{"compound": "cubic Fe(110)/cubic HoHg(110) stack", "method": "r2SCAN+rVV10", "ideal work of separation [J m-2]": 2.96, "shortest nearest-neighbor distance across the interface [Å]": 2.54, "contact potential across the interface [eV]": 0.82}
{"compound": "monoclinic CuAl(11-2)/tetragonal AgInS2(101) stack", "method": "r2SCAN+rVV10", "remark": "this method failed a lab check: work of separation", "ideal work of separation [J m-2]": 1.39}
{"compound": "cubic CoO(100)/cubic CdSe(100) stack", "method": "r2SCAN+rVV10", "ideal work of separation [J m-2]": 0.85, "shortest nearest-neighbor distance across the interface [Å]": 2.28, "potential step due to the interface dipole [eV]": -0.35}
{"compound": "monoclinic InGa3N4(010) [wurtzite (11-20)]/tetragonal CsAgO(100) stack", "method": "r2SCAN+rVV10", "ideal work of separation [J m-2]": 0.44, "shortest nearest-neighbor distance across the interface [Å]": 2.07, "potential step due to the interface dipole [eV]": 1.61}